Simulation summary

Task: estimate the HSE06+D3(BJ) result for Hf$_{2}$ZrSn$_{2}$S$_{10}$ (Cm).
Answer: electron effective mass m* 0.52 m_e

Task: estimate the DFT (r2SCAN) result for MgCd$_{2}$S$_{2}$Te (P3m1).
Answer: electron effective mass m* 0.17 m_e